Calculated properties

r2SCAN gives the GaMgTb(101̄0) surface (P6̄2m) (remark: on the TbMgGa side of (10−10), next to Ga, Mg and Tb) a dissociative chemisorption energy of H₂ with fragments on neighbouring sites at the r²SCAN level of -1.68 eV.
r2SCAN gives the half-Heusler ZnLiAs(110) surface (F4̄3m) (remark: on (110), next to As, Li and Zn) a dissociative chemisorption energy of H₂ with fragments on neighbouring sites at the r²SCAN level of 0.38 eV.